When the SSSF (4,2) on (0001) in silicon carbide (SiC) (space group #186) (6H crystal, layers counted towards the silicon face in Zhdanov notation, 3% elongation along the plane normal, stress kept at that value and its work included in the energy) is calculated with PBEsol on r2SCAN geometries (remark: not checked against measurements), the planar fault energy is 2.8 mJ/m².